We ran hybrid DFT (HSE06) on the sulfur-strontium pair (S$_\text{O}$–Sr$_\text{Hf}$) in monoclinic hafnium dioxide (charge +1, spin 1/2, on the O site with 3 Hf at a mean 2.08 Å, about C1 symmetry, nucleus: O with 3 Hf at 2.04 to 2.13 Å, 2.55 Å from the atom with the most spin) (remark: this charge is never the stable one) and found that its isotropic ¹⁷O hyperfine coupling a is -18.2 MHz, its axial ¹⁷O hyperfine coupling b (A∥ = a + 2b) is -9.11 MHz, its quadrupole coupling eQVzz/h of ¹⁷O is 1.00 MHz, its field-gradient asymmetry η is 0.46, its net spin on the atom (in its Voronoi cell) is 0.057 electrons and its net s spin on the atom (in its PAW sphere) is 0.002 electrons.